First-principles data

[diffusion Monte Carlo on cohesion (with LDA's fixed nodes, against r2SCAN)] Ca3MgTe4 in R-3m: DMC correction to E_coh = 0.04 eV/atom
[diffusion Monte Carlo on cohesion (with LDA's fixed nodes, against r2SCAN)] orthorhombic barium orthosilicate in Pnma: DMC correction to E_coh = -0.09 eV/atom
[diffusion Monte Carlo on cohesion (with LDA's fixed nodes, against r2SCAN)] Al2CO in R-3m: DMC correction to E_coh = 0.00 eV/atom
[diffusion Monte Carlo on cohesion (with LDA's fixed nodes, against r2SCAN)] BaSrSiO4 in P-3m1: DMC correction to E_coh = -0.06 eV/atom
[diffusion Monte Carlo on cohesion (with LDA's fixed nodes, against r2SCAN)] Ca2SCl2 in P-3m1: DMC correction to E_coh = -0.07 eV/atom
[diffusion Monte Carlo on cohesion (with LDA's fixed nodes, against r2SCAN)] MgAl10O16 in R3m: DMC correction to E_coh = 0.00 eV/atom
[diffusion Monte Carlo on cohesion (with LDA's fixed nodes, against r2SCAN)] boron nitride (BN) in P63/mmc: DMC correction to E_coh = -0.05 eV/atom
[diffusion Monte Carlo on cohesion (with LDA's fixed nodes, against r2SCAN+rVV10)] Al4SbAs3 in P-43m: DMC correction to E_coh = -0.19 eV/atom
[diffusion Monte Carlo on cohesion (with LDA's fixed nodes, against r2SCAN)] Sr5Si2N6 in C2/c: DMC correction to E_coh = -0.04 eV/atom
[diffusion Monte Carlo on cohesion (with LDA's fixed nodes, against r2SCAN)] Ca5SeS4 in I4/mmm: DMC correction to E_coh = -0.14 eV/atom
[diffusion Monte Carlo on cohesion (with LDA's fixed nodes, against r2SCAN)] Ca2BN2Cl in Pnma: DMC correction to E_coh = -0.10 eV/atom
[diffusion Monte Carlo on cohesion (with LDA's fixed nodes, against r2SCAN+rVV10)] rock-salt CaO in Fm-3m: DMC correction to E_coh = -0.30 eV/atom